{"compound": "InAs", "space_group": "F-43m", "system": "cleavage on the (111) plane, cut between atomic planes 2.65 Å apart, with In outermost on one side and As on the other", "method": "PBEsol on rescaled r2SCAN geometries", "remark": "not checked against measurements; may depend on the slab's thickness", "unrelaxed work of separation (both surfaces combined) [J m⁻²]": 2.13}
{"compound": "a-InGaO (In:Ga = 1:2)", "system": "O atom (bonded to 1 In and 2 Ga; 3.47 Å from the defect) at interstitial H (charge -1; as H on metal; nearest metals Ga at 1.7 Å, In at 1.9 Å, Ga at 3.1 Å, Ga at 3.2 Å and In at 3.2 Å)", "method": "r²SCAN", "remark": "not checked against measurements; a learned potential made the glass; usually not the lowest form at this charge; includes a lasting rearrangement of the glass; without the cell's charged background, about 0.2 eV higher per unit of positive charge; with the core hole its sign may differ", "O 1s BE shift (initial state only) vs. mean O BE of the defect-free film [eV]": -0.17, "O 1s BE shift (initial state only, same atom, defective minus pristine) [eV]": -0.01}
{"compound": "C-doped Σ5 (210)[001] symmetric tilt grain boundary of bcc W", "system": "one segregated atom for every 0.90 nm² of boundary", "method": "RPBE", "remark": "the same calculation in r2SCAN missed its lab check", "solute trapping energy at the most stable trap site relative to an interstitial site in bulk W, negative if trapped [eV]": -2.61}
{"compound": "gas-phase dissociative electron attachment e⁻ + Nb(iPr)Cl4 → Nb(iPr)Cl3⁻ + Cl", "method": "ωB97M-V//ωB97X-D3(BJ)", "remark": "not checked against measurements", "thermochemical onset at 0 K [eV]": 0.93}
{"compound": "C-type Sc2O3", "system": "zirconium substituting for scandium (ZrSc), charge -1, on the Sc site with 6 O at 2.08 to 2.16 Å, atom: O with 3 Sc at 2.08 to 2.16 Å and 1 Zr at 2.35 Å, 2.4 Å from the defect", "method": "r2SCAN ΔSCF", "remark": "such values missed their lab check", "O 1s BE shift vs. pristine crystal [eV]": -0.37, "O 1s initial-state CLS vs. defect-free bulk [eV]": -0.24, "final-state contribution to the O 1s core-level shift relative to the perfect crystal [eV]": -0.13}
{"compound": "oxidative attack of H2O2 on the Zn–Se bond of the Zn(OH)(H2O)2–SeH cluster model of ZnSe in water", "system": "stepwise oxidation mechanism, 3 additional explicit waters, etchant concentration 1 mol/L", "method": "ωB97M-V/C-PCM//B3LYP-D4", "remark": "this method missed its lab check; the change with temperature is unreliable; probably too high, as this functional overestimates saddles with a long O-O bond; the metal has fewer neighbors than in many solids, so may react far more easily than its film; the metal may hold too few waters; ωB97M-V's barriers on metals are below measured ones", "log10 of the pseudo-first-order Eyring rate constant per bond in s⁻¹ at 80 °C and 1 mol/L etchant": -5.0}
{"compound": "aqueous cleavage of the Si-Sb bond of SiH2(OH)-SbH2 (a cluster model of antimony-doped silicon) by water (helped by NH3)", "system": "3 additional explicit water molecules, 1 M etchant, associative mechanism", "method": "ωB97M-V/SMD//B3LYP-D4", "remark": "this method missed its lab check", "Gibbs free energy of the product complex relative to the separated reactants at 25 °C [kJ/mol]": -46.0}
{"compound": "TiCpCl3 adsorbed on Si-terminated C54-TiSi2(111) precovered with 3.3 (Cp) per nm²", "system": "periodic surface cell of 1.82 square nanometres", "method": "rev-vdW-DF2", "remark": "this method missed its lab check on clean surfaces", "binding energy to the surface (negative if bound) [eV]": -0.65}